Simulation summary

Sc₅TeSe₄ (space group Immm, no. 71) / r2SCAN / bulk modulus: 82 GPa
Mn₂FeZn (space group P4mm, no. 99) / r2SCAN / bulk modulus: 90 GPa
KTlBr₄ (space group Pnna, no. 52) / r²SCAN+rVV10 / bulk modulus: 14 GPa
ilmenite-type NaBiO₃ / r2SCAN / bulk modulus: 68 GPa
CuC10N2H6I4Cl2 (space group P-1) / r²SCAN+rVV10 / bulk modulus: 12 GPa
PtCuAg₂ (space group R3m, no. 160) / r2SCAN / bulk modulus: 150 GPa
Y3Ru4Si12 (space group Cmce) / r2SCAN / bulk modulus: 156 GPa
In₂Rh₂O₇ (space group Fd3̄m, no. 227) / r2SCAN / bulk modulus: 216 GPa
Zr10Ga3Sb3 (space group P-62m) / r2SCAN / bulk modulus: 116 GPa
NbVO₄ (space group I4₁md, no. 109) / r²SCAN+U / bulk modulus: 221 GPa
La₂Pd₆Al (space group R3̄m, no. 166) / r2SCAN / bulk modulus: 116 GPa
Na2Cd(SeO4)2·2H2O (space group P21/c) / r2SCAN / bulk modulus: 39 GPa
Sc4Ag2ZnIn (space group R-3m) / r2SCAN / bulk modulus: 83 GPa
MnAs₄ (space group C2/m, no. 12) / r2SCAN / bulk modulus: 40 GPa
La₃CuSiS₇ (space group P6₃, no. 173) / r2SCAN / bulk modulus: 66 GPa
Ti₂Se₃S (space group P3̄m1, no. 164) / r²SCAN+rVV10 / bulk modulus: 37 GPa